| formula | space group | functional | remark | energy of mixing from SnGe3O8 and SnHf3O8 in the P2 structure [meV/atom] |
|---|---|---|---|---|
| SnHfGe2O8 | P2 | r2SCAN+rVV10 | doubtful: it includes the strain energy of another functional's geometry | 41.81 |